{"formula": "rhombohedral MnRu3Si4", "sg": "R3", "xc": "r²SCAN", "net spin moment [μ_B/atom]": 0.4}
{"formula": "Mg2CrAu", "sg": "P21/m", "xc": "r²SCAN", "net spin moment [μ_B/atom]": 0.0}
{"formula": "tetragonal Li2VF6", "sg": "P4_2/mnm", "xc": "r2SCAN+U", "remark": "the magnetic order is undecided", "net spin moment [μ_B/atom]": 0.1}
{"formula": "rhombohedral SrCdFe2O6", "sg": "R32", "xc": "r²SCAN", "net spin moment [μ_B/atom]": 0.0}
{"formula": "orthorhombic Cs2V2Te2S", "sg": "Cmmm", "xc": "r2SCAN+rVV10", "net spin moment [μ_B/atom]": 0.0}
{"formula": "orthorhombic PdInF5", "sg": "Pnna", "xc": "r²SCAN", "net spin moment [μ_B/atom]": 0.0}
{"formula": "triclinic Zn2Nb2Se5", "sg": "P1", "xc": "r2SCAN+rVV10", "remark": "the magnetic order is undecided", "net spin moment [μ_B/atom]": 0.0}
{"formula": "hexagonal Fe3Ga2Ge", "sg": "P6/mmm", "xc": "r²SCAN", "remark": "the magnetic order is undecided", "net spin moment [μ_B/atom]": 1.0}
{"formula": "monoclinic CoNbTe2", "sg": "P2_1/c", "xc": "r²SCAN", "net spin moment [μ_B/atom]": 0.0}
{"formula": "tetragonal Zr2SnO6", "sg": "P4_2/mnm", "xc": "r2SCAN+rVV10", "net spin moment [μ_B/atom]": 0.0}
{"formula": "tetragonal LiNdCu2O4", "sg": "P4_2/mmc", "xc": "r²SCAN", "remark": "4f moments left out", "net spin moment [μ_B/atom]": 0.0}
{"formula": "tetragonal LuScCr4Si4", "sg": "P4/mmm", "xc": "PBEsol", "net spin moment [μ_B/atom]": 0.0}